Simulation summary

SrPd4In (F-43m), neutral Sr_In, calculated in a cell of 24 atoms | DFT-r2SCAN | mean outward shift of the defect site's first shell of neighbours: 0.050 Å | largest shift of a host atom: 0.051 Å
CaB2NbO6 (R-3), neutral V_Nb, calculated in a cell of 40 atoms | HSE12 | density of states within about 0.4 eV of the Fermi level: 0.233 states/eV per atom
TiCoNiCu (P4mm), (110) face, 8.4-Å-thick slab | DFT (LDA) | net moment: 0.01 μB/atom
ZrMo2SiC4 (P3m1) | DFT-r2SCAN | volume: 12.9 Å³/atom
Ca2LaTaO6 (C2/m), (010) face, 8.8-Å-thick slab | DFT-PBEsol (remark: doubtful: the cells may differ in a second way, such as a distortion that only some of them made, so their differences needn't come from the stated change) | ionization energy: 6.05 eV
Zr3PtCu2Al3 (P-62m), (10-10) face, 17.0-Å-thick slab | HSE12s | work function: 3.22 eV
Mo5Se8Te2 (Cm), 2D form, layer count 2 | r2SCAN+D3(BJ) | ionization energy: 5.17 eV
TiCo5 (Cmmm) | DFT (LDA) (remark: doubtful: it includes the strain energy of another functional's geometry) | energy of formation: -0.16 eV/atom
LaZnHfAs3 (P21/m), neutral Zn_As (next to 1 Hf, 2 La and 3 Zn), calculated in a cell of 24 atoms | DFT-HSE06 | density of states within about 0.4 eV of the Fermi level: 0.208 states/eV per atom
Tl2BiAsTe4 (P2/m), neutral Tl vacancy (site 2 of 2), 32-atom cell, from the pure elements | DFT-PBEsol (remark: doubtful: the cell's symmetry or starting geometry may have kept it from a lower structure) | defect formation energy: 0.81 eV
NbRhCuIn (F-43m), (110) face, 11.1-Å-thick slab | vdW-DF3-opt2 | work function: 4.63 eV
In4GaAs4Sb (Imm2) | AM05 (remark: doubtful: it includes the strain energy of another functional's geometry) | energy of formation: -0.20 eV/atom
Ge2Sb4STe7 (Cm), neutral Te vacancy (site 5 of 7), 42-atom cell, from the pure elements | rVV10 | defect formation energy: 1.46 eV
LaAs5 (P21/m), P_As (5-fold site), 1 in every 30 substituted | DFT-r2SCAN | lattice constant a: 4.900 Å | lattice constant b: 10.40 Å | lattice constant c: 6.013 Å | mean distance from the doped site to its 2 nearest neighbours: 2.341 Å | change in volume per atom: -0.358 %
Sr3MgO (Pm-3m), neutral Sr vacancy, 40-atom cell | DFT-r2SCAN | mean outward shift of the defect site's first shell of neighbours: 0.211 Å | largest shift of a host atom: 0.211 Å
Ba2MgSn6 (P-3m1), (11-20) face, 10.4-Å-thick slab | DFT-r2SCAN | surface energy: 0.51 J/m2